{"compound": "C8H7O2RbTe", "space_group": "P21/c, no. 14", "method": "r2SCAN+rVV10", "rubidium 4p occupation number per atom": 6.0, "centre of gravity of the occupied Rb 4p states with respect to the top of the valence band [eV]": -10.82, "hydrogen 1s occupation number per atom": 0.7, "centre of gravity of the occupied H 1s states with respect to the top of the valence band [eV]": -6.43, "carbon 2p occupation number per atom": 2.7, "centre of gravity of the occupied C 2p states with respect to the top of the valence band [eV]": -5.83}
{"compound": "YMgAlS4", "space_group": "Imma, no. 74", "method": "r²SCAN", "yttrium 4d occupation number per atom": 1.8, "aluminum 3p occupation number per atom": 1.5, "sulfur 3p occupation number per atom": 5.0, "centre of gravity of the occupied S 3p states with respect to the top of the valence band [eV]": -1.91}
{"compound": "Pd2Pt3Zn4", "space_group": "P-3m1, no. 164", "method": "r²SCAN", "palladium 4d occupation number per atom": 9.5, "DOS-weighted average of E − E_F over occupied Pd 4d states [eV]": -2.99, "platinum 5d occupation number per atom": 9.3, "DOS-weighted average of E − E_F over occupied Pt 5d states [eV]": -3.05, "zinc 3d occupation number per atom": 10, "DOS-weighted average of E − E_F over occupied Zn 3d states [eV]": -7.26}
{"compound": "TaBe", "space_group": "Cmcm, no. 63", "method": "r²SCAN", "tantalum 5d occupation number per atom": 3.8, "DOS-weighted average of E − E_F over occupied Ta 5d states [eV]": -1.61}
{"compound": "C15H18N2O4S", "space_group": "P-1, no. 2", "method": "r2SCAN+rVV10", "carbon 2p occupation number per atom": 2.7, "centre of gravity of the occupied C 2p states with respect to the top of the valence band [eV]": -4.98, "hydrogen 1s occupation number per atom": 0.7, "centre of gravity of the occupied H 1s states with respect to the top of the valence band [eV]": -5.09, "oxygen 2p occupation number per atom": 4.5, "centre of gravity of the occupied O 2p states with respect to the top of the valence band [eV]": -4.08}
{"compound": "MgRuPdSn", "space_group": "F-43m, no. 216", "method": "r²SCAN", "tin 5p occupation number per atom": 2.9, "DOS-weighted average of E − E_F over occupied Sn 5p states [eV]": -4.27}
{"compound": "La2CuAl7", "space_group": "P-4m2, no. 115", "method": "r²SCAN", "lanthanum 5d occupation number per atom": 2.3, "DOS-weighted average of E − E_F over occupied La 5d states [eV]": -2.44, "lanthanum 4f occupation number per atom": 0.2, "DOS-weighted average of E − E_F over occupied La 4f states [eV]": -1.67, "copper 3d occupation number per atom": 9.7, "DOS-weighted average of E − E_F over occupied Cu 3d states [eV]": -3.44}
{"compound": "Rb2NaNiF6", "space_group": "I4/mmm", "method": "r2SCAN+U", "rubidium 4p occupation number per atom": 6.0, "centre of gravity of the occupied Rb 4p states with respect to the top of the valence band [eV]": -7.65, "nickel 3d occupation number per atom": 7.9, "centre of gravity of the occupied Ni 3d states with respect to the top of the valence band [eV]": -3.24, "fluorine 2p occupation number per atom": 5.7, "centre of gravity of the occupied F 2p states with respect to the top of the valence band [eV]": -2.36}
{"compound": "full-Heusler Rh2FeSn", "space_group": "Fm-3m, no. 225", "method": "r²SCAN", "tin 5p occupation number per atom": 2.8, "DOS-weighted average of E − E_F over occupied Sn 5p states [eV]": -4.68}
{"compound": "LaInBr", "space_group": "R-3m, no. 166", "method": "r2SCAN+rVV10", "lanthanum 5d occupation number per atom": 1.9, "centre of gravity of the occupied La 5d states with respect to the top of the valence band [eV]": -2.74, "lanthanum 4f occupation number per atom": 0.2, "centre of gravity of the occupied La 4f states with respect to the top of the valence band [eV]": -1.89, "indium 5s occupation number per atom": 1.0, "centre of gravity of the occupied In 5s states with respect to the top of the valence band [eV]": -5.82}
{"compound": "Sc3NbCo4", "space_group": "I4/mmm, no. 139", "method": "r²SCAN", "scandium 3d occupation number per atom": 2.0, "DOS-weighted average of E − E_F over occupied Sc 3d states [eV]": -1.95, "niobium 4d occupation number per atom": 4.4, "DOS-weighted average of E − E_F over occupied Nb 4d states [eV]": -2.50, "cobalt 3d occupation number per atom": 7.8, "DOS-weighted average of E − E_F over occupied Co 3d states [eV]": -2.04}
{"compound": "Cs5CdNi4F15", "space_group": "P63/mmc, no. 194", "method": "r2SCAN+U", "fluorine 2p occupation number per atom": 5.8, "centre of gravity of the occupied F 2p states with respect to the top of the valence band [eV]": -2.39}
{"compound": "Mn3CrS8", "space_group": "R-3m, no. 166", "method": "r2SCAN+rVV10", "manganese 3d occupation number per atom": 5.3, "DOS-weighted average of E − E_F over occupied Mn 3d states [eV]": -3.36, "chromium 3d occupation number per atom": 4.8, "DOS-weighted average of E − E_F over occupied Cr 3d states [eV]": -2.18, "sulfur 3p occupation number per atom": 4.5, "DOS-weighted average of E − E_F over occupied S 3p states [eV]": -3.03}
{"compound": "Sr2AuSn", "space_group": "P4/mmm, no. 123", "method": "r²SCAN", "gold 5d occupation number per atom": 9.9, "DOS-weighted average of E − E_F over occupied Au 5d states [eV]": -4.06, "tin 5s occupation number per atom": 1.7, "DOS-weighted average of E − E_F over occupied Sn 5s states [eV]": -6.89, "tin 5p occupation number per atom": 3.8, "DOS-weighted average of E − E_F over occupied Sn 5p states [eV]": -1.31}
{"compound": "GdBiO4", "space_group": "C2/c, no. 15", "method": "r²SCAN", "gadolinium 5d occupation number per atom": 1.1, "centre of gravity of the occupied Gd 5d states with respect to the top of the valence band [eV]": -2.40, "gadolinium 4f occupation number per atom": 7.1, "centre of gravity of the occupied Gd 4f states with respect to the top of the valence band [eV]": -2.02, "bismuth 6s occupation number per atom": 1.0, "centre of gravity of the occupied Bi 6s states with respect to the top of the valence band [eV]": -8.57}
{"compound": "Pu3SnC", "space_group": "Pm-3m, no. 221", "method": "r²SCAN", "plutonium 6d occupation number per atom": 2.1, "plutonium 5f occupation number per atom": 5.3, "DOS-weighted average of E − E_F over occupied Pu 5f states [eV]": -1.28, "tin 5s occupation number per atom": 1.1, "DOS-weighted average of E − E_F over occupied Sn 5s states [eV]": -7.33, "tin 5p occupation number per atom": 2.6}
{"compound": "Ag4Zn3Ga4", "space_group": "Pmmm", "method": "r²SCAN", "silver 4d occupation number per atom": 9.8, "DOS-weighted average of E − E_F over occupied Ag 4d states [eV]": -5.34, "zinc 3d occupation number per atom": 10, "DOS-weighted average of E − E_F over occupied Zn 3d states [eV]": -7.81, "gallium 4s occupation number per atom": 1.3, "DOS-weighted average of E − E_F over occupied Ga 4s states [eV]": -6.20}
{"compound": "In3ThCl7", "space_group": "Cm, no. 8", "method": "r2SCAN+rVV10", "chlorine 3p occupation number per atom": 5.4, "centre of gravity of the occupied Cl 3p states with respect to the top of the valence band [eV]": -2.89}
{"compound": "Cs2UOI5", "space_group": "I4mm, no. 107", "method": "r2SCAN+U", "cesium 5p occupation number per atom": 6.0, "centre of gravity of the occupied Cs 5p states with respect to the top of the valence band [eV]": -7.48, "uranium 6d occupation number per atom": 2.3, "centre of gravity of the occupied U 6d states with respect to the top of the valence band [eV]": -2.98, "uranium 5f occupation number per atom": 2.7, "centre of gravity of the occupied U 5f states with respect to the top of the valence band [eV]": -1.04}
{"compound": "RbAt2F", "space_group": "P4/mmm, no. 123", "method": "r2SCAN+rVV10", "rubidium 4p occupation number per atom": 6.0, "centre of gravity of the occupied Rb 4p states with respect to the top of the valence band [eV]": -11.02, "astatine 6p occupation number per atom": 4.9, "centre of gravity of the occupied At 6p states with respect to the top of the valence band [eV]": -2.17, "fluorine 2p occupation number per atom": 5.7, "centre of gravity of the occupied F 2p states with respect to the top of the valence band [eV]": -4.19}
{"compound": "Ag3Pt3Te8", "space_group": "R-3m, no. 166", "method": "r2SCAN+rVV10", "silver 4d occupation number per atom": 9.8, "DOS-weighted average of E − E_F over occupied Ag 4d states [eV]": -4.87, "platinum 5d occupation number per atom": 8.8, "DOS-weighted average of E − E_F over occupied Pt 5d states [eV]": -4.31, "tellurium 5s occupation number per atom": 1.9, "DOS-weighted average of E − E_F over occupied Te 5s states [eV]": -11.94}
{"compound": "Sc8GeP3Se4", "space_group": "R-3m, no. 166", "method": "r²SCAN", "phosphorus 3p occupation number per atom": 4.1, "DOS-weighted average of E − E_F over occupied P 3p states [eV]": -3.51, "selenium 4p occupation number per atom": 4.8, "DOS-weighted average of E − E_F over occupied Se 4p states [eV]": -4.65}
{"compound": "Ta6NiRu5", "space_group": "Immm, no. 71", "method": "r²SCAN", "tantalum 5d occupation number per atom": 3.8, "DOS-weighted average of E − E_F over occupied Ta 5d states [eV]": -3.23, "nickel 3d occupation number per atom": 8.8, "DOS-weighted average of E − E_F over occupied Ni 3d states [eV]": -2.25, "ruthenium 4d occupation number per atom": 7.3, "DOS-weighted average of E − E_F over occupied Ru 4d states [eV]": -3.36}
{"compound": "C18H12F3NO3", "space_group": "P-1, no. 2", "method": "r2SCAN+rVV10", "nitrogen 2p occupation number per atom": 3.3, "centre of gravity of the occupied N 2p states with respect to the top of the valence band [eV]": -5.61, "fluorine 2p occupation number per atom": 5.2, "centre of gravity of the occupied F 2p states with respect to the top of the valence band [eV]": -5.87}
{"compound": "Ba2In", "space_group": "Pnma, no. 62", "method": "r²SCAN", "barium 5p occupation number per atom": 6.0, "DOS-weighted average of E − E_F over occupied Ba 5p states [eV]": -14.25, "indium 5s occupation number per atom": 1.7, "DOS-weighted average of E − E_F over occupied In 5s states [eV]": -4.79, "indium 5p occupation number per atom": 3.4, "DOS-weighted average of E − E_F over occupied In 5p states [eV]": -0.65}
{"compound": "double perovskite Ba2ErSbO6", "method": "r²SCAN", "barium 5p occupation number per atom": 5.9, "centre of gravity of the occupied Ba 5p states with respect to the top of the valence band [eV]": -10.57, "erbium 5d occupation number per atom": 1.4, "centre of gravity of the occupied Er 5d states with respect to the top of the valence band [eV]": -2.51, "antimony 5s occupation number per atom": 0.7, "centre of gravity of the occupied Sb 5s states with respect to the top of the valence band [eV]": -7.29}
{"compound": "Na2HoWO4(PO4)", "space_group": "Ibca, no. 73", "method": "r²SCAN", "holmium 5d occupation number per atom": 1.2, "centre of gravity of the occupied Ho 5d states with respect to the top of the valence band [eV]": -2.95, "tungsten 5d occupation number per atom": 3.2, "centre of gravity of the occupied W 5d states with respect to the top of the valence band [eV]": -3.16, "phosphorus 3p occupation number per atom": 1.0, "centre of gravity of the occupied P 3p states with respect to the top of the valence band [eV]": -4.65}
{"compound": "La2MgPt3Sn4", "space_group": "P-4m2, no. 115", "method": "r²SCAN", "lanthanum 5d occupation number per atom": 2.1, "DOS-weighted average of E − E_F over occupied La 5d states [eV]": -2.31, "lanthanum 4f occupation number per atom": 0.2, "DOS-weighted average of E − E_F over occupied La 4f states [eV]": -1.60, "platinum 5d occupation number per atom": 9.1, "DOS-weighted average of E − E_F over occupied Pt 5d states [eV]": -3.51}
{"compound": "Y3Au5Al6", "space_group": "Pmmn, no. 59", "method": "r²SCAN", "yttrium 4d occupation number per atom": 2.2, "DOS-weighted average of E − E_F over occupied Y 4d states [eV]": -2.70, "gold 5d occupation number per atom": 9.5, "DOS-weighted average of E − E_F over occupied Au 5d states [eV]": -5.74, "aluminum 3p occupation number per atom": 2.4, "DOS-weighted average of E − E_F over occupied Al 3p states [eV]": -3.56}
{"compound": "CuRh5Se8", "space_group": "F-43m", "method": "r²SCAN", "copper 3d occupation number per atom": 9.7, "DOS-weighted average of E − E_F over occupied Cu 3d states [eV]": -2.75, "rhodium 4d occupation number per atom": 8.0, "DOS-weighted average of E − E_F over occupied Rh 4d states [eV]": -2.77, "selenium 4p occupation number per atom": 4.3, "DOS-weighted average of E − E_F over occupied Se 4p states [eV]": -4.04}
{"compound": "CaYbC2Br", "space_group": "P-1, no. 2", "method": "r²SCAN", "ytterbium 5d occupation number per atom": 1.6, "ytterbium 4f occupation number per atom": 13.7, "DOS-weighted average of E − E_F over occupied Yb 4f states [eV]": -0.61, "carbon 2p occupation number per atom": 3.2, "DOS-weighted average of E − E_F over occupied C 2p states [eV]": -4.94, "bromine 4p occupation number per atom": 5.5}
{"compound": "SmH2", "space_group": "Fm-3m, no. 225", "method": "r²SCAN", "samarium 5d occupation number per atom": 2.1, "DOS-weighted average of E − E_F over occupied Sm 5d states [eV]": -2.96, "hydrogen 1s occupation number per atom": 1.2, "DOS-weighted average of E − E_F over occupied H 1s states [eV]": -4.67}